Simulation summary

TiS₂ (space group P3̄m1) by GFN1-xTB (tight binding) (remark: doubtful: it relaxed to a cell whose proportions differ from the given one's by over 8%; without LO-TO splitting) => highest optical phonon frequency at Γ 312 cm-1
GeSi₃O₈ (space group Immm) by DFT (PBEsol) (remark: without LO-TO splitting) => highest optical phonon frequency at Γ 904 cm-1
NiPt₂CoGe₄ (space group Pm) by SevenNet-l3i5 (machine-learned potential) (remark: without LO-TO splitting) => highest optical phonon frequency at Γ 250 cm-1
TiSi2O6 (space group C2) by DFT (PBEsol) (remark: without LO-TO splitting) => highest optical phonon frequency at Γ 1093 cm-1
AlGa₂As₃ (space group P3m1), on the lattice of Ga2AlP3 by DFT (PBEsol) (remark: without LO-TO splitting) => highest optical phonon frequency at Γ 417 cm-1
cubic antiperovskite Sr₃NBi by PET-OMAD-S (machine-learned potential) (remark: without LO-TO splitting) => highest optical phonon frequency at Γ 243 cm-1
HgCdBr₄ (space group P4̄m2) by PET-OMat-S+D3(BJ) (machine-learned potential) (remark: without LO-TO splitting) => highest optical phonon frequency at Γ 186 cm-1
ZnCdO₂ (space group P4̄m2) by optB88-vdW (remark: without LO-TO splitting) => highest optical phonon frequency at Γ 484 cm-1